First-principles data

crystal & system & functional & remark & result \\
\hline
H$_{3}$PO$_{4}$-assisted Si-O hydrolysis step in aqueous etching of SiO$_{2}$ (modeled by the Si(OH)$_{3}$-OSi(OSiH$_{3}$)$_{3}$ cluster) & microsolvated by 3 extra waters, 1 mol/L etchant, associative route & LC-ωPBE-D3(BJ)/SMD//B3LYP-D4 & this method missed its lab check & Gibbs free energy of association of the separated reactants into the reactant complex at 25 °C 11.1 kJ mol⁻¹; activation free energy from the separated reactants to the first transition state (Si–O bond formation) at 25 °C 64.3 kJ mol⁻¹; Gibbs free energy of the intermediate (adduct) relative to the separated reactants at 25 °C 53.8 kJ mol⁻¹; G$_{rel}$ of the second TS (Si–O bond rupture with 2 H transfers, 25 °C, isolated reactants = 0) 61.6 kJ mol⁻¹; relative free energy of the product complex (PC) at 25 °C, with the sum of the isolated reactants set to zero 30.7 kJ mol⁻¹ \\
Ge–O bond-breaking reaction in aqueous OH⁻ etching of SiGe oxide, modeled by the Ge(OH)$_{3}$-OSiH$_{3}$ cluster & microsolvated by 2 extra waters, 1 mol/L etchant, associative route & PBE0-D3(BJ)/SMD//B3LYP-D4 & this method missed its lab check & Gibbs free energy of association of the separated reactants into the reactant complex at 25 °C -23.2 kJ mol⁻¹; relative Gibbs energy of TS1 (Ge-O bond forming and H transfer, 25 °C, separated reactants taken as zero) 15.0 kJ mol⁻¹; Gibbs free energy of the intermediate (adduct) relative to the separated reactants at 25 °C -30.6 kJ mol⁻¹; ΔG of TS2 vs. separated reactants (Ge–O cleavage, 25 °C) -8.2 kJ mol⁻¹; relative free energy of the product complex (PC) at 25 °C, with the sum of the isolated reactants set to zero -34.4 kJ mol⁻¹ \\
OH⁻-mediated Si–Ge bond scission in the SiGe model cluster SiH$_{2}$(GeH$_{3}$)-GeH$_{3}$ in water & microsolvated by 2 extra waters, 1 mol/L etchant, associative route & PBE0-D3(BJ)/SMD//B3LYP-D4 & this method missed its lab check & Gibbs free energy of association of the separated reactants into the reactant complex at 25 °C 28.9 kJ mol⁻¹; activation free energy from the separated reactants to the first transition state (Si–O bond formation) at 25 °C 45.6 kJ mol⁻¹; free energy of intermediate 1 (adduct) at 25 °C with respect to the separated reactants 15.3 kJ mol⁻¹; ΔG of TS2 vs. separated reactants (Si–Ge cleavage, 25 °C) 38.4 kJ mol⁻¹; G(INT2) − G(separated reactants) at 25 °C (bond broken, new group on the center) 7.7 kJ mol⁻¹; Gibbs free energy of TS3 (H transfer) relative to the separated reactants at 25 °C 13.4 kJ mol⁻¹ \\
HF attack on the Si-O bond of the cluster Si(OH)$_{3}$-OC$_{2}$H$_{5}$ representing deposited SiO$_{2}$, aqueous phase & microsolvated by 3 extra waters, 1 mol/L etchant, associative route & ωB97M-V/SMD//B3LYP-D4 & this method missed its lab check & Gibbs free energy of association of the separated reactants into the reactant complex at 25 °C 16.0 kJ mol⁻¹; activation free energy from the separated reactants to the first transition state (Si–F bond formation) at 25 °C 65.4 kJ mol⁻¹; free energy of intermediate 1 (adduct) at 25 °C with respect to the separated reactants 50.3 kJ mol⁻¹; ΔG(separated reactants → adduct Int2) at 25 °C 17.9 kJ mol⁻¹; relative Gibbs energy of TS3 (Si-O scission, 25 °C, separated reactants = 0) 20.7 kJ mol⁻¹; relative free energy of the product complex (PC) at 25 °C, with the sum of the isolated reactants set to zero -5.9 kJ mol⁻¹ \\
aqueous-phase hydrolysis of the Al-N linkage by H$_{3}$O⁺ in the AlF$_{2}$(H$_{2}$O)-NHAl(OH)$_{2}$(H$_{2}$O) cluster representing AlN & reactants plus 3 explicit H2O, etchant conc. 1 M, hydrolysis route & LC-ωPBE-D3(BJ)/SMD//B3LYP-D4 & this method missed its lab check; includes the metal's uptake of water; the metal may hold too few waters; forms with a further bridge, which can be much lower, were left out & Gibbs free energy of association of the separated reactants into the reactant complex at 25 °C -28.0 kJ mol⁻¹; activation free energy ΔG‡ for breaking the Al-N bond at 25 °C (referenced to infinitely separated reactants) 36.8 kJ mol⁻¹; relative free energy of the product complex (PC) at 25 °C, with the sum of the isolated reactants set to zero -81.3 kJ mol⁻¹ \\
aqueous oxidation of the Si-Si bond of SiH-Si at a corner of a ten-atom cage cut from silicon and capped with H, as on a (111) face (a cluster model of silicon) by peracetic acid with HF & 3 extra explicit H2O, preassociated etchant at 1 mol/L, multistep oxidation & ωB97M-V/SMD//B3LYP-D4 & this method missed its lab check & Gibbs free energy of association of the separated reactants into the reactant complex at 25 °C 22.5 kJ mol⁻¹; Gibbs free energy of the intermediate (adduct) relative to the separated reactants at 25 °C 106.3 kJ mol⁻¹; ΔG(TS2) vs. separated reactants (Si–O formation, Si–Si and O–O scission, H transfer, 25 °C) 117.5 kJ mol⁻¹; relative free energy of the product complex (PC) at 25 °C, with the sum of the isolated reactants set to zero -444.0 kJ mol⁻¹ \\
aqueous-phase reaction Si(OH)$_{3}$-Si(GeH$_{3}$)$_{3}$ + F⁻ (Si–Si cleavage, SiGe cluster model) & microsolvated by 3 extra waters, 1 mol/L etchant, associative route & ωB97M-V/SMD//B3LYP-D4 & this method missed its lab check & Gibbs free energy of association of the separated reactants into the reactant complex at 25 °C 14.7 kJ mol⁻¹; activation free energy from the separated reactants to the first transition state (Si–F bond formation) at 25 °C 40.4 kJ mol⁻¹; free energy of intermediate 1 (adduct) at 25 °C with respect to the separated reactants 21.2 kJ mol⁻¹; relative Gibbs energy of TS2 (Si-Si cleavage, 25 °C, separated reactants = 0) 32.9 kJ mol⁻¹; G(INT2) − G(separated reactants) at 25 °C (bond broken, new group on the center) -3.7 kJ mol⁻¹; Gibbs free energy of TS3 (H transfer) relative to the separated reactants at 25 °C 13.7 kJ mol⁻¹ \\
aqueous-phase Ge-H cleavage reaction between HF and the Ge(GeH$_{3}$)(SiH$_{3}$)$_{2}$-H cluster representing SiGe & 3 additional explicit water molecules, 1 M etchant, direct pathway without adduct formation & LC-ωPBE-D3(BJ)/SMD//B3LYP-D4 & this method missed its lab check & Gibbs free energy of association of the separated reactants into the reactant complex at 25 °C 28.9 kJ mol⁻¹; relative Gibbs free energy of the TS for Ge–F formation, Ge–H cleavage and H transfer at 25 °C (separated reactants = 0) 151.8 kJ mol⁻¹; relative free energy of the product complex (PC) at 25 °C, with the sum of the isolated reactants set to zero 27.7 kJ mol⁻¹ \\
Si-Si oxidation step for SiGe in aqueous H$_{2}$O$_{2}$ (cluster model: SiF$_{3}$-Si(SiH$_{3}$)$_{2}$GeH$_{3}$) & with 3 extra water molecules treated explicitly, 1 mol L⁻¹ etchant, oxidation via a multistep mechanism & LC-ωPBE-D3(BJ)/SMD//B3LYP-D4 & this method missed its lab check & Gibbs free energy of association of the separated reactants into the reactant complex at 25 °C 30.3 kJ mol⁻¹; relative Gibbs energy of TS1 (Si-O bond forming and H transfer, 25 °C, separated reactants taken as zero) 35.0 kJ mol⁻¹; Gibbs free energy of the intermediate (adduct) relative to the separated reactants at 25 °C 29.1 kJ mol⁻¹; ΔG(TS2) vs. separated reactants (Si–O formation, Si–Si and O–O scission, H transfer, 25 °C) 75.8 kJ mol⁻¹; relative free energy of the product complex (PC) at 25 °C, with the sum of the isolated reactants set to zero -483.0 kJ mol⁻¹ \\
the aqueous cleavage of the Si-C bond of Si(OH)3-CH2F (a cluster model of a low-k film, as made or after a plasma) by F⁻ & 3 further explicit waters, etchant at 1 mol/L, associative path & LC-ωPBE-D3(BJ)/SMD//B3LYP-D4 & this method missed its lab check & Gibbs free energy of association of the separated reactants into the reactant complex at 25 °C 13.3 kJ mol⁻¹; activation free energy from the separated reactants to the first transition state (Si–F bond formation) at 25 °C 38.4 kJ mol⁻¹; Gibbs free energy of the intermediate (adduct) relative to the separated reactants at 25 °C 31.2 kJ mol⁻¹; ΔG‡(TS2) with respect to the separated reactants for Si–C scission with H transfer at 25 °C 148.7 kJ mol⁻¹; relative free energy of the product complex (PC) at 25 °C, with the sum of the isolated reactants set to zero -67.0 kJ mol⁻¹ \\
oxidation of the silicon model compound SiH(SiH$_{3}$)$_{2}$–H at the Si–H bond with HO$_{2}$⁻ in water & with 2 extra water molecules treated explicitly, 1 mol L⁻¹ etchant, oxidation via a multistep mechanism & LC-ωPBE-D3(BJ)/SMD//B3LYP-D4 & this method missed its lab check & Gibbs free energy of association of the separated reactants into the reactant complex at 25 °C 33.0 kJ mol⁻¹; activation free energy from the separated reactants to the first transition state (Si–O bond formation) at 25 °C 38.5 kJ mol⁻¹; Gibbs free energy of the intermediate (adduct) relative to the separated reactants at 25 °C 37.9 kJ mol⁻¹; G$_{rel}$ of TS2 (H–O formation + Si–H scission + O–O scission + H transfer, 25 °C, zero at isolated reactants) 112.2 kJ mol⁻¹; relative free energy of the product complex (PC) at 25 °C, with the sum of the isolated reactants set to zero -408.8 kJ mol⁻¹ \\
GeH(OH)$_{2}$-GeH$_{3}$ + F⁻ + NH$_{4}$⁺ in water, Ge-Ge bond cleavage (cluster model of germanium) & 3 extra explicit H2O, [preassociated etchant] = 1 M, direct route, no adduct & ωB97M-V/C-PCM//B3LYP-D4 & this method missed its lab check & Gibbs free energy of association of the separated reactants into the reactant complex at 25 °C 16.8 kJ mol⁻¹; Gibbs free energy change from the isolated reactants to the first transition state, where the germanium–fluorine bond forms and the germanium–germanium bond breaks, at 25 °C 105.4 kJ mol⁻¹; intermediate free energy referenced to the free reactants (bond broken, entering group bonded to the centre, 25 °C) 102.0 kJ mol⁻¹; Gibbs free energy of the second transition state (H transfer) relative to the separated reactants at 25 °C 114.4 kJ mol⁻¹; relative free energy of the product complex (PC) at 25 °C, with the sum of the isolated reactants set to zero 7.9 kJ mol⁻¹ \\
aqueous-phase Si–N bond cleavage by H2O in the silicon nitride model cluster Si(NH$_{2}$)$_{2}$(OH)-NHSiH$_{3}$ & 4 additional explicit water molecules, pure water, associative mechanism & PBE0-D3(BJ)/SMD//B3LYP-D4 & this method missed its lab check & Gibbs free energy of association of the separated reactants into the reactant complex at 25 °C 6.9 kJ mol⁻¹; activation free energy from the separated reactants to the first transition state (Si–O bond formation) at 25 °C 54.5 kJ mol⁻¹; free energy of intermediate 1 (adduct) at 25 °C with respect to the separated reactants 49.9 kJ mol⁻¹; free energy of the second transition state (2 hydrogen transfers) with respect to the isolated reactants at 25 °C 47.3 kJ mol⁻¹; ΔG(separated reactants → adduct Int2) at 25 °C -5.3 kJ mol⁻¹; Gibbs free energy of TS3 (H transfer) relative to the separated reactants at 25 °C 26.7 kJ mol⁻¹ \\
reaction in water in which H$_{2}$O$_{2}$ oxidizes the Si–H bond of Si(SiH$_{3}$)$_{3}$–H (a molecular model of silicon) & etchant conc. 1 M, single-step oxidation, 3 added explicit H₂O & LC-ωPBE-D3(BJ)/SMD//B3LYP-D4 & this method missed its lab check & Gibbs free energy of association of the separated reactants into the reactant complex at 25 °C 30.7 kJ mol⁻¹; Gibbs energy at 25 °C of the activated complex (forming Si···O and H···O, breaking Si···H and O···O) minus that of the isolated reactants 167.4 kJ mol⁻¹; relative free energy of the product complex (PC) at 25 °C, with the sum of the isolated reactants set to zero -379.5 kJ mol⁻¹ \\
aqueous-phase oxidation of Si(OH)$_{3}$-GeH$_{3}$ (a model cluster for SiGe) with H$_{2}$SO$_{5}$ at the Si-Ge bond & 3 extra explicit H2O, preassociated etchant at 1 mol/L, multistep oxidation & ωB97M-V/C-PCM//B3LYP-D4 & this method missed its lab check & Gibbs free energy of association of the separated reactants into the reactant complex at 25 °C 12.0 kJ mol⁻¹; ΔG(separated reactants → TS1) for Si-O formation with 2 H transfers at 25 °C 54.4 kJ mol⁻¹; Gibbs free energy of the intermediate (adduct) relative to the separated reactants at 25 °C 54.3 kJ mol⁻¹; relative free energy of TS2 with respect to the isolated reactants (Ge-O formation, Si-Ge and O-O bond cleavage, transfer of 2 H, at 25 °C) 97.8 kJ mol⁻¹; relative free energy of the product complex (PC) at 25 °C, with the sum of the isolated reactants set to zero -471.4 kJ mol⁻¹ \\
wet-etch step in which OH⁻ cleaves the Ge-O bond of Ge(SiH$_{3}$)$_{3}$-OH, a cluster representing SiGe, in aqueous solution & microsolvated by 3 extra waters, 1 mol/L etchant, associative route & ωB97M-V/SMD//B3LYP-D4 & this method missed its lab check & Gibbs free energy of association of the separated reactants into the reactant complex at 25 °C 11.2 kJ mol⁻¹; relative Gibbs energy of TS1 (Ge-O bond forming and H transfer, 25 °C, separated reactants taken as zero) 28.9 kJ mol⁻¹; Gibbs free energy of the intermediate (adduct) relative to the separated reactants at 25 °C 24.3 kJ mol⁻¹; relative Gibbs energy of TS2 (Ge-O cleavage and H transfer, 25 °C, separated reactants = 0) 27.9 kJ mol⁻¹; relative free energy of the product complex (PC) at 25 °C, with the sum of the isolated reactants set to zero 9.9 kJ mol⁻¹ \\
reaction of HF with the zirconium silicate model compound Zr(OSiH$_{3}$)$_{2}$(OH)-OSiH$_{3}$ to break the Zr–O bond under aqueous conditions & extra explicit waters: 3, etchant: 1 M, path: new group binds to the metal first & PBE0-D3(BJ)/SMD//B3LYP-D4 & this method missed its lab check; includes the metal's uptake of water; the metal may hold too few waters; forms with a further bridge, which can be much lower, were left out & Gibbs free energy of association of the separated reactants into the reactant complex at 25 °C -35.6 kJ mol⁻¹; activation free energy from the separated reactants to the first transition state (Zr–F bond formation) at 25 °C 13.1 kJ mol⁻¹; relative Gibbs energy of intermediate 1 (bond intact, new group other than H2O on the metal center, 25 °C, separated reactants = 0) -54.9 kJ mol⁻¹; free energy of the second transition state (2 hydrogen transfers) with respect to the isolated reactants at 25 °C -26.6 kJ mol⁻¹; ΔG of the second intermediate vs. separated reactants (bond intact, new ligand other than H2O on the metal, 25 °C) -30.5 kJ mol⁻¹; relative Gibbs energy of TS3 (Zr-O scission, 25 °C, separated reactants = 0) -7.7 kJ mol⁻¹ \\
reaction SiH$_{3}$-OH + H2O (Si–O cleavage, aq) & 3 additional explicit water molecules, pure water, associative mechanism & DLPNO-CCSD(T)/CBS//B3LYP-D4 plus ωB97M-V/SMD solvation & this method missed its lab check & Gibbs free energy of association of the separated reactants into the reactant complex at 25 °C 12.5 kJ mol⁻¹; Gibbs free energy of the intermediate (adduct) relative to the separated reactants at 25 °C 108.4 kJ mol⁻¹; relative free energy of the product complex (PC) at 25 °C, with the sum of the isolated reactants set to zero 12.4 kJ mol⁻¹ \\
Si–N bond cleavage by H$_{3}$PO$_{4}$ together with H$_{3}$O⁺ in the silicon nitride cluster model Si(NH$_{2}$)$_{3}$-NHSiH$_{3}$ in aqueous solution & 3 additional explicit water molecules, 1 M preassociated etchant, associative pathway & PBE0-D3(BJ)/SMD//B3LYP-D4 & this method missed its lab check & Gibbs free energy of association of the separated reactants into the reactant complex at 25 °C -48.1 kJ mol⁻¹; activation free energy from the separated reactants to the first transition state (Si–O bond formation) at 25 °C -26.5 kJ mol⁻¹; ΔG(TS3, Si–O formation) vs. separated reactants at 25 °C -73.6 kJ mol⁻¹ \\
Si–O bond scission in Si(CH$_{3}$)$_{2}$(OH)–OSi(OH)$_{3}$ (low-k SiCOH cluster model) by H$_{3}$PO$_{4}$ together with H$_{3}$O⁺ in water & 3 additional explicit water molecules, 1 M preassociated etchant, associative pathway & LC-ωPBE-D3(BJ)/SMD//B3LYP-D4 & this method missed its lab check & Gibbs free energy of association of the separated reactants into the reactant complex at 25 °C 19.8 kJ mol⁻¹; activation free energy from the separated reactants to the first transition state (Si–O bond formation) at 25 °C 59.3 kJ mol⁻¹; Gibbs free energy of the intermediate (adduct) relative to the separated reactants at 25 °C 48.3 kJ mol⁻¹; G$_{rel}$ of the second TS (Si–O bond rupture with 2 H transfers, 25 °C, isolated reactants = 0) 94.3 kJ mol⁻¹; relative free energy of the product complex (PC) at 25 °C, with the sum of the isolated reactants set to zero 16.0 kJ mol⁻¹ \\
aqueous-phase scission of the tungsten–oxygen bond in WO$_{2}$(OH)-OWO$_{2}$OH (a molecular model for WO$_{3}$) by the F⁻ ion & 1 M etchant, no further explicit water, pathway beginning with the metal binding the incoming group & r2SCAN-D4/SMD//B3LYP-D4 & this method missed its lab check; includes the metal's uptake of water; the metal may hold too few waters; with so few waters the separated reactants lie too high, so the etchant seems too reactive; forms with a further bridge, which can be much lower, were left out & Gibbs free energy of association of the separated reactants into the reactant complex at 25 °C -102.5 kJ mol⁻¹; relative Gibbs energy of TS1 (W-F bond forming and H transfer, 25 °C, separated reactants taken as zero) -99.3 kJ mol⁻¹; ΔG of the intermediate vs. separated reactants (bond intact, new ligand other than H2O on the metal, 25 °C) -129.3 kJ mol⁻¹; relative Gibbs energy of TS2 (W-O cleavage and H transfer, 25 °C, separated reactants = 0) -106.4 kJ mol⁻¹; relative free energy of the product complex (PC) at 25 °C, with the sum of the isolated reactants set to zero -106.5 kJ mol⁻¹ \\
aqueous-phase H$_{2}$F$_{3}$⁻ attack cleaving the Si–O linkage of a Si(OH)$_{3}$-OB(OH)$_{2}$ cluster representing borosilicate glass & microsolvated by 3 extra waters, 1 mol/L etchant, associative route & r2SCAN-D4/SMD//B3LYP-D4 & this method missed its lab check & Gibbs free energy of association of the separated reactants into the reactant complex at 25 °C -8.6 kJ mol⁻¹; activation free energy from the separated reactants to the first transition state (Si–F bond formation) at 25 °C 30.8 kJ mol⁻¹; Gibbs free energy of the intermediate (adduct) relative to the separated reactants at 25 °C 14.3 kJ mol⁻¹; G$_{rel}$ of the second TS (Si–O bond rupture with 2 H transfers, 25 °C, isolated reactants = 0) 18.4 kJ mol⁻¹; relative free energy of the product complex (PC) at 25 °C, with the sum of the isolated reactants set to zero -22.3 kJ mol⁻¹ \\
the aqueous cleavage of the Si-O bond of Si(OH)2F-OSiH3 (a cluster model of SiO2) by water & no further explicit waters, etchant at 1 mol/L, associative path & ωB97M-V/C-PCM//B3LYP-D4 & this method missed its lab check & Gibbs free energy of association of the separated reactants into the reactant complex at 25 °C 6.0 kJ mol⁻¹; activation free energy from the separated reactants to the first transition state (Si–O bond formation) at 25 °C 39.5 kJ mol⁻¹; Gibbs free energy of the intermediate (adduct) relative to the separated reactants at 25 °C 40.2 kJ mol⁻¹; relative Gibbs energy of TS2 (Si-O cleavage and H transfer, 25 °C, separated reactants = 0) 125.2 kJ mol⁻¹; relative free energy of the product complex (PC) at 25 °C, with the sum of the isolated reactants set to zero 25.2 kJ mol⁻¹ \\
aqueous cleavage of the Ge-O bond of Ge(GeH3)2(OH)-OGeH3 (a cluster model of germanium's native oxide) by H2O2 (keeping its O-O bond) & microsolvated by 3 extra waters, 1 mol/L etchant, associative route & ωB97M-V/C-PCM//B3LYP-D4 & this method missed its lab check & Gibbs free energy of association of the separated reactants into the reactant complex at 25 °C 23.8 kJ mol⁻¹; free energy of intermediate 1 (adduct) at 25 °C with respect to the separated reactants 96.0 kJ mol⁻¹; ΔG(separated reactants → adduct Int2) at 25 °C 75.3 kJ mol⁻¹; ΔG(separated reactants → TS3, 25 °C) for Ge–O cleavage coupled with 2 H transfers 83.4 kJ mol⁻¹; relative free energy of the product complex (PC) at 25 °C, with the sum of the isolated reactants set to zero 23.8 kJ mol⁻¹ \\